Q: What does r2SCAN give for ZrV2S (Cmcm, No. 63) (at the lattice parameters of ZrTi2S)?
A: The theoretical band-gap energy is 0.00 eV.

Q: What does r2SCAN give for Ni2AgPb (I4/mmm, No. 139)?
A: The formation enthalpy is 0.22 eV/atom.

Q: What does PBEsol give for hexagonal LiO?
A: The Voigt–Reuss–Hill shear modulus is 53.01 GPa, the E_Hill is 129.4 GPa, the C11 is 171.6 GPa, the C12 is 58.50 GPa and the C13 is 13.81 GPa.

Task: estimate the HISS result for Pt2Pd3Ni3 (Pmmm, No. 47) (at the lattice parameters of Fe2Pd3Ni3) (remark: doubtful: the cell isn't fully relaxed).
Answer: electronic DOS in a window of about ±0.2 eV centered on the Fermi energy 0.394 states/eV per atom, near-E_F spin polarization -28.35 % and maximum local spin moment 1.514 μ_B

Q: What does PET-MAD-S 1.6 (machine-learned potential) give for Li2AuTaSe2S2 (Fmm2, No. 42)?
A: The Voigt–Reuss–Hill shear modulus is 11.25 GPa, the E_Hill is 30.51 GPa, the VRH Poisson's ratio is 0.356, the longitudinal acoustic velocity (polycrystalline average) is 3.044 km s⁻¹, the v_t (polycrystal) is 1.439 km s⁻¹ and the Debye temperature (elastic) is 168.4 K.

Task: estimate the PBEsol result for Li2MnZrSe4 (P2/m, No. 10) (FM).
Answer: formation enthalpy -1.06 eV/atom

Task: estimate the LDA result for Cr3Pd (Pm-3n, No. 223) (at the lattice parameters of V3Pd).
Answer: maximum local spin moment 0.000 μ_B

Task: estimate the HSE06 result for Co2Pd2Cu3 (Imm2) (+1% uniaxial strain along [100]).
Answer: theoretical band-gap energy 0.00 eV

Q: What does r2SCAN give for Cs2NaVClF5 (I4mm, No. 107) (AFM stacking of FM (110) layers) (remark: doubtful: it includes the strain energy of another functional's geometry)?
A: The total energy referenced to the ferromagnetically initialised calculation is -0.50 meV per V atom.

Task: estimate the OFR2 result for MgRh6Ni (C2/m, No. 12) (remark: doubtful: it includes the strain energy of another functional's geometry).
Answer: formation enthalpy -0.08 eV/atom

Q: What does LDA give for TlCuGa2Te4 (I-42m, No. 121)?
A: The electronic DOS in a window of about ±0.2 eV centered on the Fermi energy is 0.551 states/eV per atom.

Task: estimate the SevenNet-l3i5 (machine-learned potential) result for LiAlHf2O6 (Pmm2, No. 25).
Answer: formation enthalpy -2.90 eV/atom